First-principles data

tetragonal titanium iron silicide (TiFe4Si3) (space group P4/mmm), T = 300 K / r2SCAN / phonon thermal conductivity along the a axis 44 W/(m K) / κph ∥ b 44 W/(m K) / lattice thermal conductivity along [001] 40 W/(m K)
tetragonal calcium silver rhodium fluoride (CaAgRhF6) (space group P42nm) / r2SCAN (remark: has imaginary modes) / ion-clamped dielectric constant 2.87 / ionic contribution to the dielectric constant 3.04 / refr. index 1.69 / optical birefringence 0.003 / R (below Eg) 0.066 / optical polarizability 12.3 Å³ per formula unit
PrP5 (space group P21/m), electrons / r2SCAN+SOC (remark: The undoped crystal's own electrons and holes change the coefficient by 10 μV/K or more up to 10¹⁸ per cm³ at 300 K, up to 10¹⁹ at 600 K and up to 10²⁰ at 900 K, and the second set's often at heavier doping and lower temperature too. Those values hang on the gap, and on giving electrons and holes the same relaxation time. r2SCAN usually makes a gap too narrow. In the DFT code and without spin-orbit coupling, HSE06 gives these bands a gap of 0.53 eV) / S at carrier concentration 1e+18 cm⁻³ and T = 600 K -59 μV/K / S at carrier concentration 1e+19 cm⁻³ and T = 600 K -139 μV/K / S at carrier concentration 1e+20 cm⁻³ and T = 600 K -130 μV/K
FeAs2 (space group Pnnm) / r2SCAN+SOC (remark: The undoped crystal's own electrons and holes change the coefficient by 10 μV/K or more up to 10¹⁹ per cm³ at 600 K and up to 10²⁰ at 900 K, and the second set's often at heavier doping and lower temperature too. Those values, of which some even have their sign reversed, hang on the gap, and on giving electrons and holes the same relaxation time. r2SCAN usually makes a gap too narrow. HSE06 gives these bands a gap of 1.29 eV) / undoped thermopower S at 300 K with relaxation time inversely proportional to the DOS -647 μV/K / undoped thermopower S at 600 K with relaxation time inversely proportional to the DOS -378 μV/K / undoped thermopower S at 900 K with relaxation time inversely proportional to the DOS -270 μV/K